Calculations on Ir(acac)(CO) adsorbed on Si-terminated IrSi(011) (axes b < a < c) (acac: acetylacetonate) with RPBE//rev-vdW-DF2 (remark: the same calculation in rev-vdW-DF2 missed its lab check) yield a formation energy w.r.t. Ir(s) + CH4(g) + H2O(g) + H2(g) of 7.32 eV. With rev-vdW-DF2, we obtain for AlH(N(CH3)2) adsorbed on Al/Ir-terminated IrAl(110) (remark: this method missed its lab check; a bond is so stretched that an adsorbate may be little more than its pieces) a formation energy w.r.t. Al(s) + CH4(g) + NH3(g) + H2(g) of -0.88 eV. Calculations on H interstitial near the o-HfO2(100)/a-SiO2 interface (0.8 Å into the amorphous SiO2 from interface 2, bonded to 1 O at charge +1, bonded to 2 Hf at charge -1, Fermi level at the VBM of orthorhombic HfO2, against H2 molecules) with HISS (remark: one site in one model; not checked against measurements) yield a defect formation energy in charge state +1 of -4.72 eV. With HSE06 hybrid DFT, we obtain for one N atom replacing one O atom in amorphous In-Ga-Zn oxide (In:Ga:Zn atomic ratio 3:1:2) (at an O site originally bonded to Ga at 1.95 Å, In at 2.08 Å, In at 2.19 Å, In at 2.27 Å, Fermi level at the conduction band minimum, against ½N2 and ½O2) (remark: a learned potential made the glass; not checked against measurements, and a related check on crystals missed; one site in one model) a formation energy in charge state +1 of 4.67 eV and a formation energy in charge state -1 of 3.56 eV. Calculations on Ti(N(CH3)2)3Cp adsorbed on Al-terminated γ-TiAl(110) with rev-vdW-DF2 (remark: this method missed its lab check) yield a formation energy relative to gas-phase Ti(N(CH3)2)3Cp of -1.05 eV and a formation energy w.r.t. Ti(s) + CH4(g) + NH3(g) + H2(g) of 8.31 eV. Calculations on CH3NC(CH3)NC adsorbed on the Rh(111) surface with optB88-vdW//rev-vdW-DF2 (remark: the same calculation in rev-vdW-DF2 missed its lab check) yield an energy of formation from CH4(g), NH3(g) and H2(g) of 3.82 eV. Calculations on CH3C(O)O on O/Ir(111) at an O precoverage of 9.7 atoms/nm² (1.03 nm² cell) with optB88-vdW//rev-vdW-DF2 (remark: the same calculation in rev-vdW-DF2 missed its lab check on clean surfaces; the layer rearranges into a higher form than its reference, and a lower one may exist; the search may have missed a lower arrangement of the layer) yield an energy of formation from CH4(g), H2O(g) and H2(g) of 2.01 eV and a ΔΔE_ads vs. clean surface (positive = weaker binding) of 0.77 eV. With r²SCAN+rVV10//rev-vdW-DF2, we obtain for MoO2(C2H4)Br adsorbed on the Mo(110) surface (remark: the same calculation in rev-vdW-DF2 missed its lab check) a formation energy relative to Mo(s), HBr(g), CH4(g), H2O(g) and H2(g) of -3.45 eV. Calculations on Al-terminated Al3Ti(110) with an adsorbed C atom with optB88-vdW//rev-vdW-DF2 (remark: the same calculation in rev-vdW-DF2 missed its lab check) yield a formation energy relative to CH4(g) and H2(g) of 2.05 eV. Calculations on SiI2N(C(CH3)(NCH(CH3)2))(CH(CH3)2) adsorbed on Co/Si-terminated CoSi(100) with r²SCAN+rVV10//rev-vdW-DF2 (remark: the same calculation in rev-vdW-DF2 missed its lab check; some starts fell apart, so it may be short-lived; the slab's lower magnetic state isn't used) yield a ΔE_form against gas-phase CH4, NH3, SiH4, HI and H2 of 2.75 eV. With DD-PBE0, we obtain for one N atom replacing one O atom in amorphous In-Ga-Zn oxide (In:Ga:Zn atomic ratio 10:1:1) (at an O site originally bonded to In at 2.07 Å, In at 2.10 Å, In at 2.16 Å, Fermi level at the conduction band minimum, against ½N2 and ½O2) (remark: a learned potential made the glass; not checked against measurements, and a related check on crystals missed; a single hole may be bound too weakly; one site in one model) a formation energy in charge state 0 of 4.48 eV. With r²SCAN+rVV10//rev-vdW-DF2, we obtain for CH3CCHC/ScSi(010) (Sc/Si-terminated, axis convention c < a < b) (remark: the same calculation in rev-vdW-DF2 missed its lab check) a formation energy relative to CH4(g) and H2(g) of 4.55 eV. Calculations on atomic oxygen adsorbed on the Si-terminated (111) surface of CoSi2 with 5.4 preadsorbed SiCl per nm² (1.12 nm² cell) with rev-vdW-DF2 (remark: this method missed its lab check on clean surfaces) yield a formation energy relative to H2O(g) and H2(g) of -0.09 eV and a ΔΔE_ads vs. clean surface (positive = weaker binding) of 0.03 eV. Calculations on NiOCp adsorbed on Ni(111) with optB88-vdW//rev-vdW-DF2 (remark: the same calculation in rev-vdW-DF2 missed its lab check) yield a formation energy w.r.t. Ni(s) + CH4(g) + H2O(g) + H2(g) of 5.17 eV. Calculations on CH3CCHC(CH3)O on Al/Ni-terminated NiAl(110) with RPBE//rev-vdW-DF2 (remark: the same calculation in rev-vdW-DF2 missed its lab check) yield an energy of formation from CH4(g), H2O(g) and H2(g) of 6.86 eV. Calculations on interstitial hydrogen near the 4H-SiC(1-100)/SiO2 interface (1.8 Å into the amorphous SiO2 from interface 1, bonded to 1 O at charge +1, bonded to 1 O at charge -1, Fermi level at the VBM of 4H-SiC, against H2 molecules) with HSE06 hybrid DFT (remark: one site in one model; the H stays a proton, with its electrons on the stack's own atoms; not checked against measurements) yield a defect formation energy in charge state 0 of 0.62 eV and a defect formation energy in charge state -1 of 2.24 eV.